crystal & case & theory & remark & mean size of the quadrupole coupling C_Q of ¹⁷O (mean over 8 quenched samples) [MHz] & mean size of the quadrupole coupling C_Q of ¹⁷O (lowest of 8 quenched samples) [MHz] & mean size of the quadrupole coupling C_Q of ¹⁷O (highest of 8 quenched samples) [MHz] & scatter (1σ) of the mean size of the quadrupole coupling C_Q of ¹⁷O (over 8 quenched samples) [MHz] & mean size of the quadrupole coupling C_Q of ⁶⁷Zn (mean over 8 quenched samples) [MHz] & mean size of the quadrupole coupling C_Q of ⁶⁷Zn (lowest of 8 quenched samples) [MHz] \\
\hline
a-InGaZnO₄ cooled at a rate of 270 × 10¹² K/s & in the absence of defects & HSE06 on r2SCAN geometries & such values missed their lab check; a learned potential made the glass & 3.91 & 3.64 & 4.21 & 0.17 & 24.4 & 19.6 \\